Simulation summary

Task: estimate the HSE06 result for a neutral vacant Ga site in MgPd₄Zn₂Ga (P4/mmm, No. 123) (32-atom simulation cell).
Answer: average DOS within approximately ±0.4 eV of the Fermi level 0.212 states/eV per atom